Computed values

crystal; method; remark; AIE (cation rearranges) [eV]
gaseous CH2C(O)OH; ωB97M-V//ωB97X-D3(BJ); not checked against measurements; 8.15